Compound; Space group; System; Method; Remark; Result; lab value
AlB₃Ga₂N₆; R3; at 1.5 GPa; DFT (LDA); -; electron effective mass 0.44 m0; -
GaAlN2; R-3m; +2% biaxial strain in the (0001) plane, other dimensions held; PBE0@PBE; -; theoretical E_g 3.93 eV; -
h-BN; P6₃/mmc; -2% uniaxial strain along [11-20]; PBE0@PBE; doubtful: the step to a band edge, which was taken from another method's bands, may not hold here; theoretical E_g 5.57 eV; unstrained BN (hexagonal, P63/mmc): band gap 6.4 eV (approximate)
AlAs₄GaIn₂; Cm; on the lattice of In2GaAlP4; DFT (PBEsol); -; "average nearest-neighbour interatomic distance 2.409 Å; mean distance between the arsenic site and the 4 closest atoms 2.456 Å"; -